Computed values

| Formula | Symmetry | System | Theory | Remark | Result |
|---|---|---|---|---|---|
| V-substituted InGaZnO4 (R3m, 11.1% of the Ga sublattice, 1.4×10²¹ cm⁻³) | - | Ga and Zn on separate crystal planes, periodically arranged neutral dopants, cell fixed to the undoped r2SCAN one, site point group m, spin-orbit interaction omitted | TASK on r²SCAN geometries | not checked against measurements; another form is close in energy, and other methods may prefer it | centroid of the lowest minority-spin V d-derived conduction-band level above the VBM 5.14 eV; lower edge of the lowest minority-spin V d band in the conduction band relative to the VBM 4.87 eV; lowest minority-spin V d CB resonance, upper edge above E_v 5.25 eV; filling fraction of the lowest-lying minority-spin V d state in the conduction band 0.0 %; share on V of the lowest minority-spin V d level in the conduction band 71 % |
| h-BN | P63/mmc | Al on B's site next to B on N's site, at the measured lattice, charge -1, spin 1/2, about Cs symmetry, nucleus: B with 2 N at 1.46 Å and 1 B at 1.62 Å, 1.62 Å from the atom with the most spin, mean of 2 alike | HSE06 | - | boron-11 quadrupole coupling constant (QCC) 4.33 MHz; quadrupole asymmetry parameter 0.40; net spin within the atom's Voronoi cell 0.047 electrons; N_s↑ − N_s↓ in the atom's PAW sphere -0.003 electrons; p-orbital spin population in the atom's PAW sphere 0.012 electrons |
| reaction Hf(CpH)* → Hf* + CpH* on Hf/N-terminated HfN(100) | - | - | harmonic transition-state theory on rev-vdW-DF2 | this method missed its lab check on barriers; DFT didn't follow the whole path | decadic logarithm of the forward rate coefficient in s⁻¹ at 200 °C -12.1; decadic logarithm of the forward rate coefficient in s⁻¹ at 300 °C -7.9; decadic logarithm of the forward rate coefficient in s⁻¹ at 400 °C -5.0; log10 of the reverse rate constant in s⁻¹ at 300 °C, per site at unit coverages 1.9 |
| rock salt AlN with B on 8.33% of the cation sites and Y on 8.33% of the cation sites | - | stress-free, one quasi-random Al40B4Y4N48 cell | HSE06 on r²SCAN+rVV10 geometries | this method missed its lab check | computed band gap (counting any defect levels) 4.1 eV |
| surface-hydroxylated (111)-oriented MgO with 13.1 OH/nm² in bridging positions, modified by adsorption of 8.7 HCl/nm² | - | simulation cell with a 0.92 nm² cross-section parallel to the surface | r²SCAN+rVV10 | a rebuilt layer, which a real surface needn't reach; from a provisional projection | mean ICOHP per Cl–Mg bond, added Cl with 1 Mg neighbours -1.59 eV; mean chlorine–magnesium bond order (ICOBI) for added chlorine bound to 1 Mg 0.22 |
| InAl3P4 | P-43m | substitutional Pb impurity at the Al site, ordered alloy | r2SCAN | this charge state isn't settled | QTAIM charge of the Pb atom with the defect in the +1 charge state 0.77 e; QTAIM charge of the Pb atom with the defect in the -1 charge state 0.68 e |
| PbSnSeTe monolayer of the SnS structure type whose top side carries Sn and Te and whose bottom side carries Pb and Se | - | optimized after seeding polar displacements | LDA | not checked against measurements; it has no polar well | lattice parameter in the armchair direction 4.362 Å; lattice parameter (zigzag) 4.362 Å; thickness measured from the bottom atomic plane to the top atomic plane 2.98 Å; polar displacement of the metal atoms along the armchair direction -0.001 Å; electrostatic potential difference (top vacuum minus bottom vacuum) -0.366 V |
| diamond cubic Si | Fd-3m | Au on Si's site next to interstitial Cr, net spin 3 μB at charge 0 and 4 μB at charge -1 | HSE06 + one-dimensional multiphonon theory | from an extrapolated curve; such values missed their lab check badly, and real capture can be far faster | direct non-radiative multiphonon capture cross-section for electrons at 300 K, defect initially in charge state 0 4.2e-15 cm²; direct non-radiative multiphonon capture cross-section for electrons at 150 K, defect initially in charge state 0 7.2e-15 cm²; direct non-radiative multiphonon capture cross-section for electrons at 450 K, defect initially in charge state 0 2.9e-15 cm²; C_n (300 K, direct multiphonon capture, defect charge q = 0 before capture) 8.7e-08 cm³/s; E_a of the electron capture cross section around 300 K, defect initially in charge state 0 -0.02 eV |
| wurtzite GaN | P63mc | Be on Ga's site next to Fe on Ga's site, charge -1, spin 5/2, about C1 symmetry, nucleus: Fe with 4 N at 1.95 to 1.99 Å, part of the defect and with the most spin | PBEsol on HSE06 geometries | - | net spin within the atom's Voronoi cell 3.828 electrons |
| Tb-doped m-Hf0.5Zr0.5O2 (P21/c), 6.25 cat% Tb, with 1.56% compensating O vacancies | - | zero pressure, one Hf15Zr15Tb2O63 SQS | HSE06 on r²SCAN+rVV10 geometries | not checked against measurements; 4f levels left out | highest occupied level relative to that of the polar Pca2_1 phase, aligned at the anions 0.05 eV; CBM relative to the polar Pca21 phase's CBM, anion-aligned 0.46 eV |
| hydroxylated monoclinic HfO2(-111), with 2.3 terminal OH and 2.3 bridging OH per nm² | - | C atom (in a molecule with no bond to the surface; bonded to 3 H and C; one of 2 alike) of intact adsorbed Ru(EtCp)2, coverage 0.76 per nm² | HSE06 ΔSCF on r²SCAN+rVV10 geometries | not checked against measurements | core-level C 1s binding-energy shift (relative to C bonded to 3 H and C in gaseous Ru(EtCp)2) -0.44 eV |
| HZO | Pc | substitutional Si impurity at the Hf site paired with a substitutional Sr impurity at the Hf site, polar orthorhombic phase, Hf and Zr in alternate (001) planes, charge -1, spin 1/2, about C1 symmetry, nucleus: O with 1 O at 2.07 Å, 1 Hf at 2.14 Å and 2 Zr at 2.15 to 2.27 Å, with the most spin | HSE06 | this charge is never the stable one | a_iso(¹⁷O) -80.7 MHz; A_dip(¹⁷O) (A∥ = A_iso + 2A_dip) -95.8 MHz; electric quadrupole interaction constant eQV_zz/h of O-17 -9.67 MHz; quadrupole asymmetry parameter 0.22; net spin within the atom's Voronoi cell 0.600 electrons; N_s↑ − N_s↓ in the atom's PAW sphere 0.014 electrons |